rev-vdW-DF2 predicts that Zr2TiS5Se (Cm) ((001) biaxial strain, ε = -1.5%) has a cell volume per atom of 21.3 Å^3/atom.
r2SCAN+D3(BJ) gives AgC4N3 (Ima2) a cell volume per atom of 14.9 Å^3/atom.